Ag2ZnAsS4 (I-4, #82) by DFT-LDA -> density of states N(E) averaged over approximately E_F ± 0.4 eV 0.303 states/eV per atom
Co3Al4 (R3m) by DFT (PBEsol) -> density of states N(E) averaged over approximately E_F ± 0.4 eV 0.784 states/eV per atom, spin polarization near E_F -33.54 %, highest spin moment of any atom 1.370 μ_B
half-Heusler MgNiSb (F-43m) by DFT (PBEsol) -> density of states N(E) averaged over approximately E_F ± 0.4 eV 0.471 states/eV per atom
VCr4Mo2 (C2/m) by r2SCAN meta-GGA -> density of states N(E) averaged over approximately E_F ± 0.4 eV 0.594 states/eV per atom, energy of mixing ΔE_mix (reference states: VMo6 and VCr6, both in space group R-3m) 55.27 meV/atom
PtAgCuAl9 (P4mm), Zn substituting for Al (site 9 of 9), 1 in 36 by r2SCAN+rVV10 -> density of states N(E) averaged over approximately E_F ± 0.4 eV 0.280 states/eV per atom
Ti7TaC4 (R3m, #160), niobium-on-tantalum substitution, 1/4 substitution by vdW-DF3-opt2 -> density of states N(E) averaged over approximately E_F ± 0.4 eV 0.594 states/eV per atom
Ti4ZnGa11 (P4mm, #99) by DFT-LDA -> density of states N(E) averaged over approximately E_F ± 0.4 eV 0.299 states/eV per atom
Ga2SiO (Fdd2) by DFT (PBEsol) -> density of states N(E) averaged over approximately E_F ± 0.4 eV 0.110 states/eV per atom
Sc3C2Sb (P63/mmc) by HISS (remark: doubtful: the average over energy may be far from the value at the Fermi level itself, and can even change the other way) -> density of states N(E) averaged over approximately E_F ± 0.4 eV 0.412 states/eV per atom
TaSiC2 (Cm, #8), gallium-on-silicon substitution (site 1 of 2), 1/12 substitution by HISS (remark: doubtful: the cell isn't fully relaxed) -> density of states N(E) averaged over approximately E_F ± 0.4 eV 0.232 states/eV per atom
TaS2 (R-3m), Li substituting for Ta, 1 in 8 by HSE06 hybrid DFT (remark: doubtful) -> density of states N(E) averaged over approximately E_F ± 0.4 eV 0.268 states/eV per atom
LaAg2AlIn (P4/mmm, #123) by optB86b-vdW -> density of states N(E) averaged over approximately E_F ± 0.4 eV 0.649 states/eV per atom
UPdSn (P63/mmc) by SOGGA11 -> density of states N(E) averaged over approximately E_F ± 0.4 eV 1.628 states/eV per atom, spin polarization near E_F 34.10 %, highest spin moment of any atom 2.146 μ_B; vs expt.: UPdSn (GaGeLi type, P63mc): ordered moment 2 μB (for U, approximate value)
TiIrAl3 (Pm-3m, #221), neutral boron at an interstitial site, 30-atom host supercell by r2SCAN meta-GGA -> density of states N(E) averaged over approximately E_F ± 0.4 eV 0.545 states/eV per atom, spin polarization near E_F 51.84 %, total magnetic moment per cell 9.005 μ_B, highest spin moment of any atom 1.045 μ_B
Hf5Pt3 (I4/mcm), neutral Hf vacancy (4-fold site), 32-atom cell by DFT (PBEsol) -> density of states N(E) averaged over approximately E_F ± 0.4 eV 1.047 states/eV per atom
TiMo2NbS8 (Imm2, #44), neutral missing sulfur atom (site 3 of 4), 24-atom host supercell by rVV10 -> density of states N(E) averaged over approximately E_F ± 0.4 eV 0.406 states/eV per atom, spin polarization near E_F 12.66 %, total magnetic moment per cell 2.131 μ_B, highest spin moment of any atom 0.381 μ_B
TiCuAl5 (R3m) by DFT-LDA -> density of states N(E) averaged over approximately E_F ± 0.4 eV 0.575 states/eV per atom
BaAu12 (C2/m, #12), neutral missing gold atom (site 4 of 6), 26-atom host supercell by PBEsol+D3 -> density of states N(E) averaged over approximately E_F ± 0.4 eV 0.235 states/eV per atom
TiTa4NbC6 (P3m1, #156), neutral missing tantalum atom (site 3 of 4), 48-atom host supercell by r2SCAN+rVV10 -> density of states N(E) averaged over approximately E_F ± 0.4 eV 0.287 states/eV per atom
MgCoZn11 (P-1, #2), neutral missing zinc atom (next to 1 Co, 2 Mg and 9 Zn), 26-atom host supercell by HISS -> density of states N(E) averaged over approximately E_F ± 0.4 eV 0.234 states/eV per atom
BaNbP2O8 (P-3m1, #164) by optB88-vdW -> density of states N(E) averaged over approximately E_F ± 0.4 eV 0.379 states/eV per atom
La2ScRh4Ge3 (C222), Sb substituting for Ge (8-fold site), 1 in 9 by HSE06 hybrid DFT -> density of states N(E) averaged over approximately E_F ± 0.4 eV 0.415 states/eV per atom
potassium hexafluoroplatinate(V) (KPtF6) (R-3m, #166), strontium-on-potassium substitution, 12.5% Sr substitution by vdW-DF-C09 -> density of states N(E) averaged over approximately E_F ± 0.4 eV 0.868 states/eV per atom
Pd3Au2Al (C2/m, #12), neutral missing aluminum atom, 36-atom host supercell by r2SCAN meta-GGA -> density of states N(E) averaged over approximately E_F ± 0.4 eV 0.294 states/eV per atom
ZrTi2NbN4 (P4mm, #99) by r2SCAN meta-GGA -> density of states N(E) averaged over approximately E_F ± 0.4 eV 0.422 states/eV per atom
Au7Al5 (C2/m), Si substituting for Al (12-fold site), 1 in 15 by MS-B86bl -> density of states N(E) averaged over approximately E_F ± 0.4 eV 0.273 states/eV per atom
AgZn2Ga (R3m, #160) by r2SCAN meta-GGA -> density of states N(E) averaged over approximately E_F ± 0.4 eV 0.269 states/eV per atom
Ca2Ni3CuGa4 (P-4m2, #115) by r2SCAN meta-GGA -> density of states N(E) averaged over approximately E_F ± 0.4 eV 0.532 states/eV per atom
HfVCo2Si2 (Pmn2_1, #31) by TASK -> density of states N(E) averaged over approximately E_F ± 0.4 eV 0.689 states/eV per atom
Si8Ge5Sn3 (Cm, #8) by DFT (PBEsol) (remark: doubtful: it relaxed to a cell whose proportions differ from the given one's by over 8%) -> density of states N(E) averaged over approximately E_F ± 0.4 eV 0.126 states/eV per atom
NbW3S5Te3 (P3m1), neutral W-on-Te antisite (site 1 of 3), 36-atom cell by rVV10 -> density of states N(E) averaged over approximately E_F ± 0.4 eV 0.421 states/eV per atom
MgPt4Ni3Pd (Fmm2) by DFT (PBEsol) -> density of states N(E) averaged over approximately E_F ± 0.4 eV 1.310 states/eV per atom, spin polarization near E_F -20.81 %, arithmetic mean of the Voigt and Reuss shear moduli 86.45 GPa, Young's modulus E in the Hill approximation 227.7 GPa, highest zone-center phonon frequency of the computed cell 353.7 cm-1, highest spin moment of any atom 0.430 μ_B